With r2SCAN molecular dynamics, we obtain for the recoil ejection of AlCl(OH2) from the surface of a-Al2O3 with OH (reconstructed) + 3.6 HCl nm⁻² (kick along the outward normal to the group AlCl(OH2) as a whole, which has 3 Al-O bonds to the surface and whose Al lies 1.47 Å below the highest atom, 1.11 nm² cell at 0 K) (remark: not checked against measurements; a learned potential made the glass; it's so stretched that it may come apart) an estimated residual outward kinetic energy of AlCl(OH)2(ClH) after escape, for a recoil energy of 11.46 eV of 1.25 eV.